First-principles data

compound & space group & functional & formation enthalpy [eV/atom] \\
\hline
cesium lithium lutetium chloride (Cs₂LiLuCl₆) & R3̄m & DFT-LDA & -2.3 \\